rev-vdW-DF2//r²SCAN+rVV10 run on initially unpassivated ruthenium (101̄0) surface with iodine adsorbed to an areal density of 6.5 atoms/nm², removal of one surface atom as RuI4(g), 0.92 nm² surface cell (remark: not checked against measurements; an upper bound; its electronic state is in doubt; r2SCAN+rVV10's magnetism here may be an artefact) finished: removal energy at the easiest site found, with any ligands taken from the surface = 10.13 eV
r²SCAN-D4/SMD//B3LYP-D4 run on Si-N bond breaking by H2O in the water-solvated Si(CH₃)₂(NH₂)-NHSiH₃ cluster model of SiCN, model with 3 extra explicit waters, reacting associatively in pure water (remark: this method missed its lab check) finished: G(reactant complex) − G(separated reactants) at 25 °C = 12.4 kJ mol⁻¹, Gibbs free energy of the intermediate (adduct) relative to the separated reactants at 25 °C = 4.6 kJ mol⁻¹, Gibbs free energy of TS2 (Si–N bond cleavage with 2 H transfers) relative to the separated reactants at 25 °C = 34.9 kJ mol⁻¹, relative free energy of the product complex (PC) at 25 °C, with the sum of the isolated reactants set to zero = -24.4 kJ mol⁻¹
r²SCAN + one-dimensional multiphonon theory with HSE06 coupling run on MgO [Fm-3m], vanadium (V, which isn't a vacancy) on Mg's site, net spin 2 μB at charge +1 and 3 μB at charge 0 (remark: the carrier changes its orbital on the way; from an extrapolated curve; other routes probably dominate; such values missed their lab check badly, and real capture can be far faster) finished: direct multiphonon electron capture cross-section at 300 K, charge state +1 = 4.5e-20 cm², σ_p(T = 300 K) for direct multiphonon capture of a hole at a defect of charge 0 = 1.7e-24 cm²
DD-PBE0 on HSE06 geometries run on ordered Hf₀.₅Zr₀.₅O₂ [Pc], Mg–W complex (Mg(Hf)–W(Hf)), polar orthorhombic phase, Hf and Zr in alternate (001) planes, charge -2, spin 1, about C1 symmetry, nucleus: O with 1 W at 2.09 Å, 2 Zr at 2.16 to 2.25 Å and 1 Hf at 2.24 Å, 2.09 Å from the atom with the most spin (remark: the sign means little, as η is near 1) finished: e²qQ/h for ¹⁷O = 1.51 MHz
rev-vdW-DF2//r²SCAN+rVV10 run on HBr adsorption complex on hydroxylated α-Al₂O₃(0001) (5.1 terminal OH/nm², 5.1 bridging OH/nm²), not dissociated, surface concentration 0.73E14 cm-2 (remark: not checked against measurements; at best metastable, as a reacted form is lower in r2SCAN+rVV10) finished: E_ad (negative values indicate attraction to the surface) = -0.24 eV
HSE06 hybrid DFT run on ordered Mg₀.₇₅Cd₀.₂₅Te [P4̄3m], Ir-on-Cd substitution, ordered phase of the alloy finished: zero-phonon line for hole capture in charge state -1 = 2.05 eV, Franck-Condon shift d_FC for capture of a hole by a center of charge -1 = 0.35 eV, mean phonon energy ħω for hole capture at q = -1 = 18 meV, lower bound on the electron–phonon coupling strength (Huang–Rhys S) for hole capture at defect charge -1 = 19.4, classical NMP hole-capture barrier (initial charge state -1) = 2.05 eV, PL peak position for radiative hole capture by the -1 charge state = 1.70 eV
HSE06 hybrid DFT run on low quartz (SiO₂), Ge–Zr complex (Ge(Si)–Zr(Si)), total magnetization (μB): 0 for q = 0, 1 for q = -1 (remark: the same atoms are lower as another defect; the pair isn't bound at some charges; such values missed their lab check) finished: E(q = 0, R_eq of q = -1) − E(q = 0, R_eq of q = 0) = 3.12 eV
HSE06 hybrid DFT run on zincite (ZnO), Rh-on-Zn substitution, charge +2, spin 1/2, about Cs symmetry, nucleus: O with 1 Rh at 1.93 Å and 3 Zn at 2.00 to 2.09 Å, 1.93 Å from the atom with the most spin, mean of 2 alike finished: a_iso(¹⁷O) = -35.1 MHz, A_dip(¹⁷O) (A∥ = A_iso + 2A_dip) = -23.1 MHz, e²qQ/h for ¹⁷O = 5.09 MHz, EFG asymmetry parameter η = 0.80, local spin population from Voronoi analysis = 0.130 electrons, integrated s spin density inside the atomic PAW sphere = 0.004 electrons
r2SCAN meta-GGA run on TiSi [Pnma], free-standing 1.02 nm diameter [010] nanowire, 20 atoms per repeat, as Ti10Si10, 300 K, current along the wire (remark: not checked against measurements; magnetic here, unlike the bulk, perhaps spuriously; another spin state competes) finished: ballistic conductance G_b = 2.15 G₀, ballistic conductance per unit cross-sectional area = 0.205 ×10¹⁵ S/m², per-area ballistic conductance ratio (G/A)/(G/A)_bulk = 0.814, CRTA conductivity divided by the bulk value at identical τ = 0.624, majority-spin ballistic conductance fraction G_maj/(G_maj + G_min) = 54 %
harmonic transition-state theory on optB88-vdW//rev-vdW-DF2 run on surface reaction (CH₃)₂NNH₂_ads → CH₃N(CH₂)NH₂_ads + H_ads on Rh(111) with 3.0 × 10¹⁴ cm⁻² of preadsorbed CH₂CHCH₂, surface cell area 1.01 nm² (remark: the same calculation in rev-vdW-DF2 missed its lab check on clean surfaces' barriers; the barrier may be too high, as the path starts above the reactants' lowest state; the layer rearranges into a higher form than its reference, and a lower one may exist; may be too fast, as any rise to the separated fragments isn't counted) finished: log10 of the forward rate coefficient in s⁻¹ at 200 °C = 3.2, log10 of the forward rate coefficient in s⁻¹ at 300 °C = 5.0, log10 of the forward rate coefficient in s⁻¹ at 400 °C = 6.2
rev-vdW-DF2 run on inward hopping of F at the Al termination of NiAl(100), F overlayer of areal density 10.6 nm⁻² (7 atoms per cell), most weakly held atom penetrating from its optimal site on the surface to its optimal site no more than 2.15 Å beneath it, remainder left adsorbed (remark: not checked against measurements; metastable, as a structure with a displaced host atom lies lower; a lower minimum on the outer side makes the barrier from there higher; rough, as the saddle is mainly a motion of other atoms; the saddle leads to a state with a displaced host atom) finished: ZPE correction to the activation energy = 0 eV, ν_0(300 °C) = 7.9e+11 s⁻¹
binary-encounter-Bethe (BEB) theory on G0W0 levels//ωB97X-D3(BJ) run on gaseous MgH(iPr), name: hydrido(isopropyl)magnesium (remark: not checked against measurements) finished: σ_ion (total, electron impact, 10 eV) = 0.362 Å², σ_ion (total, electron impact, 12 eV) = 1.11 Å², σ_ion (total, electron impact, 15 eV) = 2.92 Å², σ_ion (total, electron impact, 20 eV) = 6.14 Å², σ_ion (total, electron impact, 30 eV) = 10.2 Å², σ_ion (total, electron impact, 50 eV) = 12.8 Å²
TASK run on near-interface O vacancy in Al₂O₃/Si(001), lower Si(001) face, interface 2 with a-Al₂O₃, site 2.3 Å into the Al₂O₃, bonded to 3 Al (remark: one site in one model; includes a wider rearrangement of the stack; not converged with the cell's size; a lower structure may be missing; the same calculation in HSE06 missed its lab check) finished: effective correlation energy U (negative for negative-U behavior), charge state +1 = 0.04 eV
HSE06 hybrid DFT run on O_i point defect near the interface of a-ZrO₂ on a-Al₂O₃, 4.3 Å into the amorphous ZrO2 from interface 1, bonded to 1 O + 2 Zr at charge +2, bonded to 3 Zr at charge -2, Fermi level at the VBM of amorphous ZrO2, against O2 molecules (remark: one site in one model; its depth differs with its charge; not checked against measurements) finished: formation energy, charge state +1 = -0.49 eV, formation energy, charge state -2 = 4.69 eV
r2SCAN meta-GGA run on a-InGaO (In:Ga = 1:1), Ga atom (bonded to 4 O; 3.40 Å from the defect) at interstitial H (charge -1; as H on metal; nearest metals In at 1.8 Å, In at 2.2 Å, In at 2.5 Å, Ga at 3.0 Å and Ga at 3.2 Å) (remark: not checked against measurements; a learned potential made the glass; usually not the lowest form at this charge; without the cell's charged background, about 0.2 eV higher per unit of positive charge; with the core hole its sign may differ) finished: initial-state Ga 1s binding energy relative to the average for gallium in the defect-free film = 0.27 eV, Ga 1s binding energy shift without final-state effects, relative to the same atom in the absence of the defect = -0.20 eV
r2SCAN meta-GGA run on monoclinic HfO₂ [P2₁/c], In–S complex (In(Hf)–S(O)), +3 charge state, on the oxygen site with 4 hafnium neighbors between 2.14 and 2.25 Å (remark: such values missed their lab check) finished: initial-state chemical shift of the oxygen 1s binding energy for one atom 2.1 Å from the centre of the defect, referenced to the perfect lattice = 0.64 eV, initial-state chemical shift of the oxygen 1s binding energy, referenced to the perfect host, for the atom with the 3rd highest value among 3 distinct kinds located 2.2 Å from the centre of the defect = 0.58 eV, oxygen 1s initial-state chemical shift in binding energy, referenced to the perfect lattice, for the atom with the 2nd highest value among 3 distinct kinds lying 2.2 Å from the centre of the defect = 2.58 eV, initial-state O 1s BE shift vs. pristine bulk (one atom at 2.2 Å from the defect center, highest-valued of 3 distinct environments there) = 2.75 eV, initial-state ΔE_B(O 1s), defective minus perfect crystal, for a single atom 2.7 Å from the defect centre (lower signed value of 2 site types there) = 0.13 eV, O 1s BE(defective) − BE(pristine), initial state only, single atom, higher-valued of 2 kinds of site at 2.7 Å from the defect centre = 0.31 eV
HSE06 on r²SCAN+rVV10 geometries run on ZnO (wurtzite), Be content 8.33% of cation sites, film orientation (0001), biaxial strain -1%, one Zn₄₄Be₄O₄₈ SQS, switching path: uniform, via layered hexagonal finished: calculated bandgap energy (at the transition state) = 2.99 eV
r²SCAN+rVV10 run on Si(100)-(2×1), with one H on each dimer atom, gain peak (mostly the umbrella of CH3 bonded to C) in the infrared difference spectrum (after less before, reacting groups only, field normal to the surface, 20 cm-1 line width) of the step Si-H* + Si(nPr)Cl3 → Si-Si(nPr)Cl2* + HCl, 1.2 nm² cell (remark: not checked against measurements; the product may have lower forms) finished: ΔI_IR gained per cell (equal-height single line) = 2.5 km/mol
PBEsol on r²SCAN+rVV10 geometries run on a shorted capacitor of wurtzite Al0.67Sc0.33N (0001) between Ti-ended TiN(111) electrodes, 8 cation planes thick, ordered alloy with zigzag chains of the rarer cation, rock-salt TiN strained to fit the film, single domain, with 1/3 O added for each outermost cation at its top interface, polarized away from the top interface (remark: not checked against measurements; the electrode is strained by up to 5.6%; an interface reacted; sensitive to spin; carriers spilled into the film in r2SCAN+rVV10, so barriers and fields reflect a pinned band edge, not the interface) finished: normal component of the electric field within the film (negative if directed against the polarisation) = 10.6 MV/cm
LC-ωPBE-D3(BJ)/SMD//B3LYP-D4 run on aqueous Si–H oxidation of SiH(OH)₂-H with H₂O₂ as the oxidant, 3 further explicit waters, etchant at 1 mol/L, a second alternative to the lowest path found, multistep oxidation (remark: this method missed its lab check) finished: Δ‡G at 25 °C (greatest increase from the reactants or any preceding local minimum) = 150.4 kJ mol⁻¹
B3LYP-D4/C-PCM with no outer waters run on [Cr(C₂H₇NO)(C₂H₈NO)(OH)(H₂O)₂]3+ in water, octahedral, quartet, ligand bound by 2 alcohol OH and 1 amine N, protonated at amine N and coordinated alcohol O ×2; ligand, in any protonation state: ethanolamine finished: internuclear distance between the most positively charged H and the O bonded to it = 0.973 Å, vibrational ZPE = 739.4 kJ mol⁻¹, coordination number of the Cr center = 6
RPBE//rev-vdW-DF2 run on surface reaction Si₂Cl₆(a) → 2 SiCl₃(a) on Si-terminated NiSi₂ (111) precovered with 7.8 Cl per square nanometre, surface cell area 1.15 nm² (remark: only an estimate, as no saddle converged; the clean surface's value is doubtful; it binds differently on the clean surface) finished: transition-state energy relative to that on the clean surface, both referenced to the gas phase = 0.96 eV
r2SCAN meta-GGA run on amorphous In-Ga-Zn oxide (In:Ga:Zn = 1:4:1), Zn atom (bonded to 5 O; 3.14 Å from the defect) at an O vacancy (charge 0; the missing O was bonded to 1 In, 2 Ga and 1 Zn; nearest metals Ga at 1.5 Å, Zn at 1.8 Å, In at 2.3 Å, Ga at 2.8 Å and Zn at 3.1 Å) (remark: such values missed their lab check; a learned potential made the glass) finished: ⁶⁷Zn quadrupole coupling constant (C_Q) = -19.5 MHz, EFG asymmetry parameter η = 0.26
ωB97X-D3(BJ) run on silylation channel of the gas-phase VCl₄ + SiH₂Cl₂ reaction leading to V(SiHCl₂)Cl₃ + HCl finished: length of the first reactant's vanadium–chlorine bond undergoing reaction = 2.12 Å, V-Cl Mayer BO (reacting bond, reactant 1) = 1.20, Hirshfeld charge of V in the first reactant = 0.34 e, R_H–Si (reacting bond in reactant 2) = 1.47 Å, Mayer bond order of the second reactant's reacting hydrogen–silicon bond = 0.94